Simulation summary

ordered Ta1.5Nb1.5In (I4mm)
functional: vdW-DF-cx
remark: doubtful: it includes the strain energy of another functional's geometry
Ta3In–Nb3In mixing energy (P4/mmm endmembers as reference): -9.688 meV per atom